DFT-r2SCAN run on hexagonal NbMoAlC [P6_3mc], vanadium substitutional on Mo, 1/8 substitution finished: density of states N(E) averaged over approximately EF ± 0.4 eV = 0.428 states/eV per atom
DFT-r2SCAN run on cubic V6IrNi [Pm-3], Co substitutional on Ni, 1/4 substitution finished: unit-cell edge length a = 4.699 Å, doped-site bond distance d_avg, averaged over the 12 nearest neighbours = 2.607 Å, change in cell volume per atom = -0.116 %
DFT-PBEsol run on rhombohedral Sc3VO6 [R3] finished: density of states N(E) averaged over approximately EF ± 0.4 eV = 0.376 states/eV per atom, spin polarization near EF = 99.90 %, highest spin magnetic moment among all atomic sites = 1.694 μB, ΔH_mix relative to V2O3 (R-3c) and Sc2O3 (R-3c) = 54.48 meV atom⁻¹
DFT (LDA) run on trigonal CaYNi2As2 [P-3m1], Na substitutional on Ca, 1/4 substitution finished: density of states N(E) averaged over approximately EF ± 0.4 eV = 0.606 states/eV per atom
vdW-DF-cx run on monoclinic Fe4Co4Si3Ge [Pm] finished: density of states N(E) averaged over approximately EF ± 0.4 eV = 0.998 states/eV per atom, spin polarization near EF = -43.52 %, highest spin magnetic moment among all atomic sites = 2.215 μB
PET-OMat-S+D3(BJ) (machine-learned potential) run on Mg2Cd3Se2Te3 [Cm], neutral Mg vacancy (next to 3 Se and 1 Te), 30-atom cell, from the pure elements finished: ΔEf = 3.93 eV
DFT-r2SCAN run on tetragonal NbPt6Ga [P4/mmm], neutral vacant Ga site, calculated in a cell of 32 atoms finished: density of states N(E) averaged over approximately EF ± 0.4 eV = 0.467 states/eV per atom
HSE06@PBE run on orthorhombic Li2SiO3(110) surface [Cmc2_1], 14.0 Å slab finished: valence band maximum below the vacuum level = 7.07 eV